Q: What does DFT (r2SCAN) give for orthorhombic GaRuO4 (Cmmm)?
A: The elastic shear modulus is 89 GPa and the Young's modulus E is 232 GPa.